DFT results

## Al_Hf at the 180° domain wall on (100) in polar orthorhombic HfO₂ (space group Pca2_1), tetragonal order parameter of equal sign on both sides, polar layers in registry, charge q = -1, defect at (0.5, 0, 0.5) referred to the nonpolar parent cell, 51 Å² of wall per defect
PBEsol on r2SCAN+rVV10 geometries results
remark: not checked against measurements; uncorrected for its images' field, which can attract the wall
abs(ΔE) between the two domains: 0.004 eV

## a vacancy of O at the 180° domain wall on (010) in polar orthorhombic (Pca21) Hf0.5Zr0.5O2, with the tetragonal pattern kept and the polar layers in register, cations ordered in planes that alternate along c, at +1% biaxial strain across the polar axis, charge +2, defect at (0.25, 0.75, 0.25) of the non-polar parent's cell, 3-fold O site, one defect per 53 Å² of wall
LDA on r2SCAN+rVV10 geometries results
remark: not checked against measurements; the periodic cell distorts the wall's potential step; uncorrected for its images' field, which can attract the wall
abs(ΔE) between the two domains: 0.004 eV

## dopant–vacancy pair (La on the Hf site, O vacancy) at the head-to-tail 90° (011) domain wall in the Pca21 phase of Hf₀.₅Zr₀.₅O₂, a twin that exchanges b and c, by the operation (a,c,b), cations ordered in planes that alternate along a, charge +1, defect at (0, 0, 0) and (0.25, -0.25, -0.25) of the non-polar parent's cell, 3-fold O site, one defect per 75 Å² of wall
LDA on r2SCAN+rVV10 geometries results
remark: not checked against measurements; the periodic cell distorts the wall's potential step; uncorrected for its images' field, which can attract the wall
abs(ΔE) between the two domains: 0.001 eV